{"formula": "self-trapped holes (a peroxide at charge +2) in amorphous InGaZnO4 (cooled at 3 K/ps)", "xc": "HSE06 (relaxed in HSE06)", "remark": "a learned potential made the glass; not checked against measurements, and a related check on crystals missed", "s.d. across sites at the valence band maximum of the transition energy level ε(+2/+1), with the VBM as the energy zero [eV]": 0.31}